DFT results

* oxygen vacancy with incorporated fluorine near the interface between amorphous HfO2 and the amorphous SiO2 beneath it, 2.0 Å into the a-HfO2 from interface 1: HSE06 (remark: one site in one model; shallow levels aren't counted) stable charge across the gap of amorphous HfO2 1 e